{"formula": "stibnite Sb2S3", "sg": "Pnma", "case": "P on Sb's site, on the 4c site with 6 S neighbours at a mean 2.84 Å, in the growth that favours it most, with chemical potentials relative to the elements of 0 eV for P and -0.14 eV for Sb", "xc": "r²SCAN+rVV10 with HSE06 band edges", "remark": "a lower state may be missing; not checked against measurements", "defect formation energy ΔHD,q (q = +2, EF = EV) [eV]": -0.52, "defect formation energy ΔHD,q (q = 0, EF = EV) [eV]": 0.52, "defect formation energy ΔHD,q (q = -2, EF = EV) [eV]": 3.52, "defect formation energy with EF halfway between the VBM and CBM [eV]": 0.52}
{"formula": "the reaction CH3OH* → CH3* + OH* on Ru(0001) precovered with 2.5 acac per nm²", "case": "1.59 nm² cell, acac: acetylacetonate", "xc": "optB88-vdW//rev-vdW-DF2", "remark": "not checked against measurements", "surface reaction energy ΔE, each adsorbate in its own cell [eV]": -0.89}
{"formula": "amorphous In-Ga-Zn oxide (In:Ga:Zn = 5:1:6)", "case": "Zn atom (with a share of the trapped electrons; neighbours O at 1.95, 1.96 and 2.05 Å; nearest metal Ga at 2.65 Å; 1.91 Å from the defect) at an O vacancy holding one H (charge -1; as H on metal; the missing O was bonded to 1 In, 1 Ga and 2 Zn; nearest metals Ga at 1.5 Å, Zn at 1.9 Å, In at 2.0 Å, Zn at 2.7 Å and Zn at 2.8 Å)", "xc": "r2SCAN", "remark": "such values missed their lab check; a learned potential made the glass; it may ionize in a larger cell; metals trap two of the electrons, and in HSE06 such forms are almost never as stable as charge +1", "⁶⁷Zn NQCC (C_Q) [MHz]": -17.0, "EFG tensor asymmetry": 0.46}
{"formula": "clean In0.5Ga0.5As(110)", "case": "etch step NF3(g) → F (on 1 In) + NF2 (on 1 As) (NF3 breaking its N-F bond), 1.46 nm² cell", "xc": "r²SCAN+rVV10", "remark": "the alloy is an ordered stand-in", "fluorine–nitrogen separation in the transition state for the bond that breaks [Å]": 1.62, "lower limit on the imaginary-mode frequency νi at the saddle point [cm⁻¹]": 281}
{"formula": "Hf (hafnium)", "sg": "P63/mmc", "case": "interstitial silver (Ag_i) diffusion", "xc": "optB86b-vdW on r²SCAN geometries", "remark": "not checked against measurements; too small to resolve in some methods; activation energies built on it missed their lab check", "migration energy for three-dimensional diffusion [eV]": 0.10}
{"formula": "wurtzite GaN", "sg": "P63mc", "case": "Ir on Ga's site, charge 0, spin 1, about Cs symmetry, nucleus: Ga with 4 N at 1.94 to 1.97 Å, 3.26 Å from the atom with the most spin", "xc": "HSE06", "remark": "the isotropic part lacks core polarization", "gallium-69 contact hyperfine constant [MHz]": 17.3, "⁶⁹Ga anisotropic hyperfine parameter b (A∥ = a + 2b) [MHz]": 1.08}
{"formula": "the reaction MoO2(acac)2* → MoO2(CH3C(O)CC(CH3)O)(acac)* + H* on Mo(110) precovered with 4.6 H per nm²", "case": "1.75 nm² cell, acac: acetylacetonate", "xc": "harmonic transition-state theory on RPBE//rev-vdW-DF2", "remark": "an adsorbed state may be short-lived; may be too fast, as any rise to the separated fragments isn't counted", "200 °C forward rate constant, log10(k/s⁻¹)": 6.1, "300 °C forward rate constant, log10(k/s⁻¹)": 7.3, "400 °C forward rate constant, log10(k/s⁻¹)": 8.2}
{"formula": "bare rutile TiO2(110)", "case": "ordered monolayer of the phosphonic acid C12H11O3P (R-PO(OH)2 → RPO3H* + H*, R = biphenyl-4-yl, H* on a surface anion), 5.23 molecules per nm², 2 per cell", "xc": "rev-vdW-DF2", "remark": "this kind of calculation missed its lab check; sensitive to the slab's thickness; such tilts were far too large; not every molecule is bonded to the surface; protons moved, so the layer isn't quite the equation's product", "average chain tilt angle with respect to the surface normal [°]": 10}